* O interstitial in amorphous InGaZnO₄, at a site where it rests at charge 0 as a peroxide ion, with O bonded to Ga at 2.04 Å, Zn at 2.16 Å, In at 2.27 Å, and O bonded to Ga at 2.06 Å, Ga at 2.15 Å, In at 2.42 Å: DFT (r2SCAN) (remark: a learned potential made the glass; not checked against measurements, and a related check on crystals missed; the RPA puts such levels lower in energy; one site in one model) (0/2-) level's depth below the conduction band minimum 0.60 eV
* gas-phase reaction VO(OEt)3 → VO(OEt)2 + OEt: a collision-limit estimate on r²SCAN-D4//PBE0-D3(BJ) (remark: not checked against measurements) log10 k∞ (s⁻¹), upper bound, 200 °C -20.6, log10 k∞ (s⁻¹), upper bound, 300 °C -13.5, log10 k∞ (s⁻¹), upper bound, 400 °C -8.5
* TaP in I4₁md, free-standing (100) slab, 1.16 nm thick,, 7 ML thick: RPBE on rescaled r²SCAN geometries g(EF), electronic density of states per atom at the Fermi level 0.283 states/(eV atom)
* hydroxylated α-Al₂O₃(0001) with a bridging OH density of 15.3 nm⁻², band of the Si-Cl stretch of Cl bonded to Si (mixed with the motion of the slab's own bonds; one mode per cell) at the reacting site after the step O-H* + SiH2Cl2 → O-SiH2Cl* + HCl, 1.4 nm² per periodic cell: DFT-PBEsol (remark: the product may have lower forms) d_avg of the bonds involved in the stretching mode 2.095 Å
* gas-phase reaction P(OEt)3 → P(OEt)2 + OEt: PBE0-D3(BJ) (remark: not checked against measurements) DH_298 (bond dissociation enthalpy) 362.1 kJ/mol, entropy change of the reaction at 298 K and 1 bar 207 J/(mol K)
* clean Ru(0001), reaction Hf(NMe2)4 → Hf(NMe2)3* + NMe2* (Hf(NMe2)4 = tetrakis(dimethylamido)hafnium) at a full inhibitor layer of N,N-dimethylaniline (bound by PhNMe2 → C8H10N* + ½ H2; 1.9 per nm²), in-plane cell area 1.57 nm²: optB88-vdW//r²SCAN+rVV10 (remark: not checked against measurements; the inhibitors move aside, over an unknown barrier) ΔE_rxn (separated reactants → adsorbed products) 0.36 eV
* bond scission in CH₂CH* to give CH₂* and CH* on a β-Mo₂N(001) slab terminated by Mo and N atoms: optB88-vdW//rev-vdW-DF2 (remark: not checked against measurements) ΔrE for separately adsorbed species -0.47 eV
* alpha-quartz SiO₂, substitutional magnesium impurity at the silicon site, global-minimum configuration found for each charge state: hybrid DFT (HSE06) (remark: not checked against measurements) lowest principal value of the elastic dipole tensor for q = -2, EF = E_VBM (positive = expansive) 0.0 eV, second-largest principal value of the elastic dipole tensor Pij at q = -2 with the Fermi level at the valence band edge (positive sign for expansion) 1.3 eV, P_max(q = -2, EF = E_VBM), largest eigenvalue of the elastic dipole tensor (positive = expansion) 7.7 eV
* surface reaction CH₃CH₂OH* + F* ⟶ CH₃CH₂O* + HF* on the W(110) slab: harmonic transition-state theory on r²SCAN+rVV10//rev-vdW-DF2 (remark: the same calculation in rev-vdW-DF2 missed its lab check on barriers; a lower minimum lies just before the saddle) log10(kf/s⁻¹) at 200 °C, per site at unit coverages 9.4, log10(kf/s⁻¹) at 300 °C, per site at unit coverages 10.0, log10(kf/s⁻¹) at 400 °C, per site at unit coverages 10.5
* adsorbed MoOCl on the Mo–Si-terminated t-MoSi₂(110) surface (t = tetragonal): detailed balance with unit sticking on r²SCAN+rVV10//rev-vdW-DF2 (remark: the same calculation in rev-vdW-DF2 missed its lab check on binding energies) log10 k_des(200 °C) in s⁻¹ -37.3, log10 k_des(300 °C) in s⁻¹ -27.6, log10 k_des(400 °C) in s⁻¹ -20.7
* Al4Ca in I4/mmm, interstitial Ca: PBEsol + defect scattering theory (remark: not checked against measurements; less reliable, as a host atom has left its site) Tr(Δρ0)/(3c) (c → 0) 25.8 μΩ cm per at.%
* amorphous indium gallium zinc oxide with an atomic ratio of In:Ga:Zn = 1:3:6, Zn atom (bonded to 3 O at 1.87 to 1.96 Å), no defects, quench #2: HSE06 on r²SCAN geometries (remark: such values missed their lab check; a learned potential made the glass) C_Q(⁶⁷Zn) 50.3 MHz
* reaction Pt(CH3)3Cp(g) + 1/3 Si3H8(g) → PtSi(s) + CpH(g) + 3/2 C2H4(g) + 7/3 H2(g): r²SCAN+rVV10//rev-vdW-DF2 (remark: this method missed its lab check, putting depositions too far uphill) ΔEel for the reaction -1.19 eV, reaction free energy at 200 °C with each gas at 1 bar -3.48 eV, reaction free energy at 300 °C with each gas at 1 bar -3.89 eV, reaction free energy at 400 °C with each gas at 1 bar -4.29 eV
* m-HfO₂, hydrogen interstitial defect neighboring a substitutional scandium impurity at the hafnium site, M_tot = 1 μ_B at q = -1, M_tot = 0 μ_B at q = -2: DFT (r2SCAN) (remark: one charge is never the lowest (negative U); the pair isn't bound at some charges; the host also self-traps holes; such energies were too low in their lab check) photon energy of vertical emission on hole capture at charge -2, if radiative 0.71 eV
* amorphous indium gallium zinc oxide with an atomic ratio of In:Ga:Zn = 10:1:1, nearest metal to an H on metal at interstitial H (charge -1): HSE06 ΔSCF on r²SCAN geometries (remark: not checked against measurements; a learned potential made the glass; without the cell's charged background, about 0.2 eV higher per unit of positive charge; some sites include a lasting rearrangement of the glass; most sites probably have a lower form) ΔEB(In 3d) relative to the In average in the defect-free film (mean of 14 sites where the atom is In) -0.15 eV, In 3d binding energy minus its mean value in the defect-free film (minimum over 14 In sites) -0.61 eV, Eb(In 3d, highest of 14 In sites) − Eb(In 3d, defect-free film mean) 0.21 eV, mean core-level binding-energy shift ΔEB of In 3d (4 sites bonded to 4 O and 1 H, zero at the In average of the defect-free film) 0.04 eV, mean core-level binding-energy shift ΔEB of In 3d (10 sites bonded to 5 O and 1 H, zero at the In average of the defect-free film) -0.22 eV
* wurtzite GaN in P63mc, Cu on Ga's site, charge 0, spin 1, about Cs symmetry, nucleus: Ga with 4 N at 1.94 to 1.96 Å, 3.19 Å from the atom with the most spin, mean of 2 alike: r²SCAN on HSE06 geometries (remark: the isotropic part lacks core polarization; in a test radical the isotropic part was over 25% off the all-electron value) isotropic hf interaction constant a of ⁶⁹Ga -25.2 MHz, axial hyperfine coupling constant b of ⁶⁹Ga (with A∥ = a + 2b) 0.71 MHz
* gaseous WCp, name: (cyclopentadienyl)tungsten: r²SCAN-D4//ωB97X-D3(BJ) (remark: not checked against measurements; a ground state's spin is unsure) negative-ion vertical detachment energy 0.77 eV
* amorphous MoO₃ with 4.1 OH/nm² (model of the native oxide on Mo), reaction RuO4 → RuO4 (which only trades O with the surface, and is left with no bond to it), 1.46 nm² slab cell, gas phase at 10 Pa: transition-state theory on ωB97M-V//r²SCAN+rVV10 (remark: r2SCAN+rVV10 missed its lab check on sticking probabilities; a product has no bond to the surface, and might desorb; an upper limit; from a constrained structure, not a true saddle; one patch of a glass that a learned potential made; with estimated vibrations) common logarithm of the rate coefficient for the reverse process (per second) at 250 °C -1.2
* surface reaction MoF₅* + B* ⟶ MoF₄* + BF* on the Mo(110) slab: optB88-vdW//rev-vdW-DF2 (remark: this method puts whole depositions too far uphill) ΔrE for separately adsorbed species -0.99 eV
* otherwise adsorbate-free Si(001)(2×1), band of the Si-H stretch of SiH bonded to three Si (one mode per cell) at the reacting site before the step Cl* + H* → HCl(g) (at the two atoms of one dimer (Si-Cl and Si-H)), 2.4 nm² per periodic cell: rev-vdW-DF2 ω_harm 2096 1/cm
* TiSi₂ in Fddd, silver diffusion by exchange with a vacancy, Si-site substitutional–vacancy pair, vacancy also on the Si site, a shortest and c longest axis: optB86b-vdW on r²SCAN geometries (remark: not checked against measurements) binding energy of the solute–vacancy pair (positive values mean binding) 0.58 eV
* gas-phase Mo(PF₃)⁺ production via e⁻ + Mo(CO)(PF₃) → Mo(PF₃)⁺ + CO + 2e⁻: PBE0-D3(BJ)//ωB97X-D3(BJ) (remark: not checked against measurements; a ground state's spin is unsure) thermochemical threshold at 0 K 8.16 eV
* clean Si(001)-2×1, strained by +3.0% in its plane, reaction Ge (adatom) + Si (top layer) → Ge (top layer) + Si (adatom) (an adatom's exchange into the top layer), 2.51 nm² cell: RPBE//r²SCAN+rVV10 (remark: not checked against measurements; a bare dimer is flat rather than buckled in some state; its electronic state is in doubt; on this stretched face a flat dimer may be lower) energy of reaction 0.94 eV
* NiSi2 in Fm-3m, Y on Ni's site: RPBE (remark: not checked against measurements) trace of the relaxation volume tensor 23.4 Å^3, strain derivative of the formation energy under tensile biaxial strain in the (001) plane -117 meV/%, dE_f/dε (uniaxial stress ∥ [100], tensile ε > 0) -34 meV/%